Calculations on the surface reaction CH3NH2_ads → CH3NH_ads + H_ads on C54-type TiSi2(131) terminated by both Si and Ti atoms (axis convention a < b < c) with optB88-vdW//rev-vdW-DF2 (remark: the same calculation in rev-vdW-DF2 missed its lab check) yield an activation barrier from the adsorbed reactant of 1.00 eV and an energy of the transition state relative to the gas-phase reactant of -0.66 eV.
With RPBE//rev-vdW-DF2, we obtain for Ru(CH2CHCHCH2)(CO)2(a) → Ru(CH2CHCHCH2)(CO)(a) + CO(a) on the ruthenium (0001) surface an activation barrier from the adsorbed reactant of 0.17 eV.
With RPBE//rev-vdW-DF2, we obtain for conversion of the ring species cyclo[CH2CH2CH2CH2CH2]* to cyclo[CH2CH2CH2CH2CH]* with release of H* onto Ir(111) (remark: the reactant is unbound in this method, so this means little) an activation barrier from the adsorbed reactant of 0.78 eV.
Calculations on the reaction Al(N(CH3)2)(CH3)2* → Al(CH3)2* + N(CH3)2* on Mo(110) with optB88-vdW//rev-vdW-DF2 (remark: the same calculation in rev-vdW-DF2 missed its lab check) yield an activation barrier from the adsorbed reactant of 0.43 eV and an energy of the transition state relative to the gas-phase reactant of -1.98 eV.
Calculations on CH2NH2(a) → CHNH2(a) + H(a) on the (110) face of CsCl-prototype RuSi terminated by both Ru and Si with optB88-vdW//rev-vdW-DF2 (remark: the same calculation in rev-vdW-DF2 missed its lab check) yield an activation barrier from the adsorbed reactant of 0.81 eV.
With r2SCAN+rVV10//rev-vdW-DF2, we obtain for the elementary step H2O* → OH* + H* on the Si termination of tetragonal MoSi2(112) at 7.3 nm⁻² O precoverage (surface cell area 1.24 nm²) (remark: the same calculation in rev-vdW-DF2 missed its lab check on clean surfaces' barriers; the surface itself rearranges; the layer rearranges into a lower form than its reference; the layer has a lower arrangement that the search missed; the barrier may be too high, as the path starts above the reactants' lowest state; counts from the reactant's rearranged layer; the top may be too high, as its layer is in a higher form than the reactant's; may include a further rebuilding of the surface) an activation barrier from the adsorbed reactant of 1.03 eV and a reverse activation barrier from the separately adsorbed products of 2.66 eV.
With optB88-vdW//rev-vdW-DF2, we obtain for SiH2CH3* dissociation into SiHCH3* + H* on ScSi(010) (Sc/Si termination, c < a < b setting) (remark: the same calculation in rev-vdW-DF2 missed its lab check; the program warned about an electronic state) an activation barrier from the adsorbed reactant of 0.37 eV.
With RPBE//rev-vdW-DF2, we obtain for CHCHC(CHC)CHCH(a) → CHCHC(CHC)CHC(a) + H(a) on the Co(0001) facet an activation barrier from the adsorbed reactant of 0.57 eV.
Calculations on the reaction NiO* → Ni* + O* on Ni(111) with r2SCAN+rVV10//rev-vdW-DF2 (remark: the same calculation in rev-vdW-DF2 missed its lab check; the saddle has no imaginary mode on a rigid slab) yield an activation barrier from the adsorbed reactant of 0.12 eV.
With RPBE//rev-vdW-DF2, we obtain for Al(C2H5)F* → Al(C2H5)* + F* on the Al-terminated Al3Ta(110) surface (remark: the top lies below the separated reactants or products) an activation barrier from the adsorbed reactant of 0.53 eV.
Calculations on the reaction NH2NH* → NH2* + NH* on Rh(111) with r2SCAN+rVV10//rev-vdW-DF2 (remark: the same calculation in rev-vdW-DF2 missed its lab check; the slab's lower magnetic state isn't used) yield an activation barrier from the adsorbed reactant of 0.79 eV.
Calculations on CHNH2_ad → CNH2_ad + H_ad on PtSi (011) (Si-terminated, axes b < a < c) with r2SCAN+rVV10//rev-vdW-DF2 (remark: the same calculation in rev-vdW-DF2 missed its lab check) yield an activation barrier from the adsorbed reactant of 1.73 eV.